Simulation summary

Q: What does r2SCAN-L give for orthorhombic ordered SrRu2Si1.5Ge0.5 (Amm2, #38) (10 GPa)?
A: The V/N is 17 A^3/atom.

Task: estimate the DFT-PBEsol result for cubic Ba2SrSO6 (Fm-3m, #225) (3 GPa).
Answer: calculated band-gap energy 3.9 eV

Q: What does LAK give for monoclinic CoPt2Ni (P2/m, #10) ((001)-plane biaxial strain: +2.4%, cell clamped out of plane)?
A: The electronic DOS in a window of about ±0.2 eV centered on the Fermi energy is 0.409 states/eV per atom, the mean magnitude of the group velocity on the Fermi surface is 6.019 10⁵ m/s, the spin polarisation near the Fermi level is -24.41 % and the largest on-site spin moment is 2.178 Bohr magnetons.

Q: What does DFT-r2SCAN give for monoclinic Rb3Tl2InO6 (C2/m, #12) (in the unit cell of Cs3Tl2InO6)?
A: The mean NN distance is 2.459 Å and the average Rb-site bond length (6 nearest neighbors) is 2.976 Å.